Simulation summary

amorphous SiO2 with a surface OH density of 4.1 nm⁻², band of the torsion of OH bonded to Si (the lower in wavenumber of 2 such; 2 modes per cell) at the reacting site after the step O-SiHCl2* + H2O → O-SiHCl(OH)* + HCl (earlier: SiHCl3 binds at O-H and loses Cl as HCl), 1.5 nm² surface cell / r2SCAN+rVV10 (remark: not checked against measurements; one small patch, and a learned potential made the glass; the product may have lower forms; less sure, as it couples to atoms that were held) / integrated IR absorption intensity per cell, polarised along the surface normal 47 km/mol
H-terminated Si(111) (one H per surface Si atom), band of the symmetric Hf-Cl stretch of Cl bonded to Hf (one mode per cell) at the reacting site after the step Si-H* + HfCl4 → Si-HfCl3* + HCl, 1.2 nm² surface cell / PBEsol (remark: not checked against measurements; the product may have lower forms) / integrated IR absorption intensity per cell, polarised along the surface normal 11 km/mol